Compound; Space group; Theory; Enthalpy of formation [eV/atom]
Ag3CuRh2O6; #12; r²SCAN+U; -0.72